First-principles data

PtNiCuRu (Pmmm) by WC => near-Fermi-level density of states (DOS, window half-width ≈ 0.4 eV) 1.511 states/eV per atom
NaLi2F3 (Immm) by DFT (PBEsol) => theoretical E_gap 6.81 eV
PdPt8 (I4/mmm, No. 139) by PET-OMat-S (machine-learned potential) => G_VRH 40.95 GPa, Hill-averaged Young's modulus 116.2 GPa, elastic stiffness constant C11 307.2 GPa, elastic stiffness constant C12 182.5 GPa, elastic stiffness constant C13 227.3 GPa, elastic stiffness constant C33 262.2 GPa
Sc2TeS (R-3m) by HSE06 hybrid DFT => min. optical phonon freq. at Γ (imag. as negative) 130.1 1/cm
AlTiRu (I4mm, No. 107) by AM05 (remark: doubtful: it includes the strain energy of another functional's geometry) => enthalpy of formation -0.57 eV per atom
Ga2ScYN4 (P4mm, No. 99), at the lattice parameters of YScIn2N4 by r²SCAN+D3(BJ)-ATM => theoretical lowest direct band-gap energy E_dir 0.571 eV
LuSr2AsO6 (C2/m, No. 12) by MS0 => enthalpy of formation -2.80 eV per atom
SnCuAsTe (R3m, No. 160) by DFT (PBEsol) (remark: without LO-TO splitting) => ω_max(Γ) 223 1/cm
CsCl-type MnNi by HSEsol => magnetic moment per atom 2.50 μB/atom
Al2ZnCuAu2Sc2 (P-4m2, No. 115) by WC (remark: doubtful: it includes the strain energy of another functional's geometry) => enthalpy of formation -0.62 eV per atom
GaTi4C2P (P-6m2, No. 187) by PET-OMat-S (machine-learned potential) => V/N 13.2 Å^3/atom
Ca2RuGa3 (R-3m) by DFT (PBEsol) => compression modulus 84 GPa
Pb2AuNi (P-3m1, No. 164), -1.2% equibiaxial strain in (10-10) by PET-MAD-S 1.6 (machine-learned potential) (remark: without LO-TO splitting) => ω_max(Γ) 208 1/cm
K2Fr2OBrCl (I4mm, No. 107) by r2SCAN meta-GGA => enthalpy of formation -1.72 eV per atom
WAu2S4 (I-42m, No. 121) by rVV10 => compression modulus 32 GPa
AlZnB4 (Immm, No. 71) by DFT (PBEsol) => compression modulus 191 GPa
Al4NAs2Sb (I-4, No. 82) by PET-MAD-S 1.6 (machine-learned potential) => G_VRH 44.62 GPa, Hill-averaged Young's modulus 113.3 GPa, elastic stiffness constant C11 123.9 GPa, elastic stiffness constant C12 59.09 GPa, elastic stiffness constant C13 62.69 GPa, elastic stiffness constant C33 119.2 GPa
Al4GaInPd4 (C2/m, No. 12), uniaxial strain ∥ [001]: -1% by HSE06 hybrid DFT => theoretical E_gap 0.00 eV
PbBaSO6 (P312, No. 149) by HISS+SOC (remark: doubtful) => m_h* (harmonic average over directions) 5.420 m_e
CuCo2Hf (P4/mmm, No. 123), at the lattice parameters of HfRh2Cu by HSE06 hybrid DFT (remark: doubtful) => min. optical phonon freq. at Γ (imag. as negative) 96.38 1/cm
Au2SrBaP2 (Imm2, No. 44) by r2SCAN meta-GGA => V/N 24.5 Å^3/atom
Ga2SbSe (P4/mmm, No. 123) by HSE06 hybrid DFT (remark: without LO-TO splitting) => ω_max(Γ) 166 1/cm
KCl2 (I4/mmm, No. 139), at the lattice parameters of RbCl2 by DD-RSH-CAM => theoretical E_gap 7.14 eV
PtBa3O4 (I4/mmm, No. 139), +1% equibiaxial strain in (001) by r²SCAN+SOC => V/N 18.5 Å^3/atom